tetragonal CaMn4C3 (space group P4/mmm)
functional: r²SCAN
elastic shear modulus: 64 GPa
modulus of elasticity: 167 GPa

orthorhombic TiPt6Cu5 (space group Cmmm)
functional: r²SCAN
elastic shear modulus: 76 GPa
modulus of elasticity: 205 GPa